Computed values

- CoCu (P6̄m2, hexagonal), +1.6% biaxial strain in the (10-10) plane: GGA-PBE average volume per atom 11.7 Å^3/atom
- FeCo₃GeSi₃ (R3, rhombohedral): GGA-PBEsol average volume per atom 10.9 Å^3/atom